{"formula": "C12H14N4O5", "sg": "P-1", "xc": "r2SCAN+rVV10", "E_f [eV per atom]": -0.38}